First-principles data

We ran r²SCAN+SOC on La2Ir2RhHg (C2/m) and found that its theoretical band gap is 0.00 eV.
When SrThCl6(10-10) (R-3) (9.8 Å thick film) is calculated with PBEsol, the mean distance to the nearest neighbour is 2.658 Å, the distance between the film's outermost nuclei is 11.04 Å and the shortest distance between two atoms is 2.526 Å.
We ran vdW-DF3-opt1 on a (010) film of Ca2PtP (about 9 Å thick (on the ordered crystal's own axes), with Ba for the outermost Ca) and found that its work function is 2.69 eV.
We ran MACE-MPA-0 (machine-learned potential) on CaSnHgO2Cl2 (Cm) and found that its volume is 21.0 Å³/atom.